{"formula": "regular O atom (as a self-trapping site) near the interface of SiO2 on the polar faces of 4H-SiC (model 3)", "case": "1.1 Å into the amorphous SiO₂ from interface 1, the Si face (0001) of 4H-SiC against SiO₂, site bonded to 2 Si", "xc": "hybrid DFT (HSE06)", "remark": "one site in one model; shallow levels aren't counted", "equilibrium defect charge for any Fermi-level position in the band gap of 4H-SiC [e]": 0.00}
{"formula": "polar o-Hf₀.₅Zr₀.₅O₂ with 6.25% of the cations replaced by Lu and 1.56% of the O sites left vacant as compensation", "case": "0% biaxially strained (001) film, disorder represented by a single Hf₁₅Zr₁₅Lu₂O₆₃ SQS, concerted polarization flip, polar and spacer layers exchanging roles", "xc": "HSE06 on r2SCAN+rVV10 geometries", "calculated E_gap (at the transition state) [eV]": 5.29}
{"formula": "single carbon adatom on bare WC(0001) ending in W", "xc": "rev-vdW-DF2", "remark": "not checked against measurements", "ΔE_ads from the free atom (negative = exothermic) [eV]": -7.400}
{"formula": "inward diffusive transport of carbon at the stepped (101̄5)-oriented Ru surface", "case": "starting at the energetically preferred surface site and ending at the preferred site in the first 2.15 Å below the surface, 1.0 C atoms/nm²", "xc": "rev-vdW-DF2", "remark": "this method missed its lab check; a lower route may have been missed", "overall barrier height excluding zero-point energy [eV]": 0.94, "ZPE-corrected barrier minus uncorrected barrier [eV]": -0.01, "pre-exponential factor at 300 °C [s⁻¹]": 5.9e+12}
{"formula": "alpha-quartz silicon dioxide", "case": "sulfur–phosphorus complex (S(O)–P(Si)), charge 0, spin 1/2, about C1 symmetry, nucleus: O with 1 P at 1.59 Å and 1 Si at 1.63 Å, 1.59 Å from the atom with the most spin", "xc": "r2SCAN on HSE06 geometries", "remark": "this charge is never the stable one; in a test radical the isotropic part was over 25% off the all-electron value", "¹⁷O A_iso [MHz]": -23.6, "anisotropic part b of the ¹⁷O hyperfine interaction (A∥ = a_iso + 2b) [MHz]": -2.25}
{"formula": "IrCl₃ adsorbed on Zn-precovered Ir(111) with 15.5 Zn atoms per nm²", "case": "periodic surface cell of 1.03 square nanometres", "xc": "r2SCAN+rVV10//rev-vdW-DF2", "remark": "the same calculation in rev-vdW-DF2 missed its lab check on clean surfaces; it may split as it lands", "adsorption energy (negative values indicate binding) [eV]": -4.14, "change in E_ads with respect to the pristine surface (positive = less strongly bound) [eV]": 0.85}
{"formula": "the reaction Ti(CH3)2Cp2* + H* → Ti(CH3)2(Cp)* + CpH* on Si/Ti-terminated C54-TiSi2(131) (axes a < b < c)", "xc": "harmonic transition-state theory on optB88-vdW//rev-vdW-DF2", "remark": "the same calculation in rev-vdW-DF2 missed its lab check on barriers; the path may rise further; only an estimate, as no saddle converged", "log10 of the forward rate constant in s⁻¹ at 200 °C, per site at unit coverages": 6.7, "log10 of the forward rate constant in s⁻¹ at 300 °C, per site at unit coverages": 7.6, "log10 of the forward rate constant in s⁻¹ at 400 °C, per site at unit coverages": 8.3, "log10 of the reverse rate coefficient in s⁻¹ per surface site at 300 °C, for unit coverages of the reacting species": -1.7}
{"formula": "InMe3 adsorbed on β-Si3N4(0001) with 6.0 Cl and 6.0 NH per nm²", "case": "molecularly adsorbed at 0.67 per nm²", "xc": "r2SCAN+rVV10", "remark": "at best metastable, as a reacted form is lower in r2SCAN+rVV10", "Bader charge on the adsorbate (net, positive for electron loss) [e]": 0.00, "VL shift upon adsorption [eV]": 0.05}